When the neutral Si vacancy (V_Si) (site 5 of 15) in ordered Sn₀.₀₆₂₅Si₀.₉₃₇₅ (space group P3m1, no. 156) (silicon-rich, 64 atoms/cell) is calculated with TM (remark: doubtful: it includes the strain energy of another functional's geometry), the formation energy is 2.67 eV.